Computed values

At the DFT-r2SCAN level, CoNi2Zn in R-3m (remark: doubtful) shows a lowest zone-center optical phonon frequency (negative if imaginary) of 88.91 cm^-1.

At the PET-OMat-S (machine-learned potential) level, Sc4IrCo2 in R-3m shows a lowest zone-center optical phonon frequency (negative if imaginary) of 117.4 cm^-1.

At the DFT-PBEsol level, CrIr5 in P-62m shows a lowest zone-center optical phonon frequency (negative if imaginary) of 130.5 cm^-1.

According to DFT-PBEsol, titanium molybdenum nitride (TiMoN) in #129 has a lowest zone-center optical phonon frequency (negative if imaginary) of 135.3 cm^-1.

According to SevenNet-l3i5 (machine-learned potential), intermetallic Ho₂PdZn in #123 has a lowest zone-center optical phonon frequency (negative if imaginary) of 59.60 cm^-1.

According to EAM (force field), intermetallic Ta₂AuAl in #99 (remark: doubtful: it relaxed to a cell whose proportions differ from the given one's by over 8%) has a lowest zone-center optical phonon frequency (negative if imaginary) of 43.44 cm^-1.

According to DFT-PBEsol, intermetallic ScRu₄Sn₆ in #121 has a lowest zone-center optical phonon frequency (negative if imaginary) of 28.94 cm^-1.

According to DFT-PBEsol, intermetallic Zr₃Rh₂NiGa₃ in #189 has a lowest zone-center optical phonon frequency (negative if imaginary) of 113.2 cm^-1.

According to DFT-PBEsol, lead manganese chloride (PbMn₂Cl₆) in #162 has a lowest zone-center optical phonon frequency (negative if imaginary) of 47.06 cm^-1.

At the EAM (force field) level, W6Mo in C2/m shows a lowest zone-center optical phonon frequency (negative if imaginary) of 94.34 cm^-1.

At the SevenNet-0 (machine-learned potential) level, TaPd in P4/mmm shows a lowest zone-center optical phonon frequency (negative if imaginary) of 89.32 cm^-1.

At the DFT-PBEsol level, intermetallic Ca₂CuAl₃ in #194 shows a lowest zone-center optical phonon frequency (negative if imaginary) of 106.2 cm^-1.

According to DFT-PBEsol, iron mercury oxide (FeHgO) in #12 has a lowest zone-center optical phonon frequency (negative if imaginary) of 48.74 cm^-1.

At the MACE-MPA-0 (machine-learned potential) level, intermetallic TaW₄Mo in #11 shows a lowest zone-center optical phonon frequency (negative if imaginary) of 112.2 cm^-1.

At the DFT-PBEsol level, intermetallic La₂NiGa₆ in #225 shows a lowest zone-center optical phonon frequency (negative if imaginary) of 83.19 cm^-1.

According to DFT-PBEsol, Ni5Al in Pmmn has a lowest zone-center optical phonon frequency (negative if imaginary) of 95.95 cm^-1.

At the DFT-PBEsol level, Al₅NP₃As in #44 shows a lowest zone-center optical phonon frequency (negative if imaginary) of 80.39 cm^-1.

At the DFT-PBEsol level, MgY3Ir3Zn2 in Amm2 shows a lowest zone-center optical phonon frequency (negative if imaginary) of 86.80 cm^-1.

According to DFT-PBEsol, magnesium hafnium arsenide (MgHfAs₂) in #166 has a lowest zone-center optical phonon frequency (negative if imaginary) of 109.4 cm^-1.

At the SevenNet-l3i5 (machine-learned potential) level, intermetallic Hf₆MnZn₅ in #71 shows a lowest zone-center optical phonon frequency (negative if imaginary) of 46.66 cm^-1.

According to PET-MAD-S 1.6 (machine-learned potential), PbKF₂Br in #63 has a lowest zone-center optical phonon frequency (negative if imaginary) of 48.70 cm^-1.

At the DFT-PBEsol level, hafnium selenide (Hf₃Se₄) in #12 shows a lowest zone-center optical phonon frequency (negative if imaginary) of 80.26 cm^-1.

At the DFT-PBEsol level, calcium zinc germanide (CaZnGe) in #187 shows a lowest zone-center optical phonon frequency (negative if imaginary) of 60.95 cm^-1.

At the DFT-PBEsol level, intermetallic WMoAl₂ in #99 shows a lowest zone-center optical phonon frequency (negative if imaginary) of 176.7 cm^-1.